Simulation summary

Q: What does r2SCAN give for Sr2Mg3Zn (space group R-3m)?
A: The mean Bader basin volume (Sr) is 23.7 Å³, the mean Bader basin volume (Mg) is 27.8 Å³ and the mean Bader basin volume (Zn) is 42.8 Å³.

Task: estimate the r2SCAN result for Ti$_6$PdAl (space group C2/m).
Answer: elastic constant (C44) 57.6 GPa, elastic constant (C55) 44.0 GPa, elastic constant (C66) 40.5 GPa, elastic constant (C15) 2.5 GPa, elastic constant (C25) -9.3 GPa and elastic constant (C35) 12.2 GPa